First-principles data

[transition-state theory on ωB97M-V//r²SCAN+rVV10] F-terminated amorphous HfO2 (6.7 F nm⁻²), reaction [C4H9S]* + MoO2Cl2 → Cl* + [C4H9S]MoO2Cl at a full inhibitor layer of butanethiol (bound by BuSH + F* → C4H9S* + HF; 4.2 per nm²), less one molecule per cell,, supercell area 1.19 nm², p_gas = 10 Pa (remark: not checked against measurements; one patch of a glass that a learned potential made; other bonds change too; the slab has a lower form; with estimated vibrations): Arrhenius desorption energy E_des of the gaseous product, T = 400 °C = 1.32 eV, base-10 logarithm of the product desorption rate constant in s⁻¹ at 400 °C = 9.7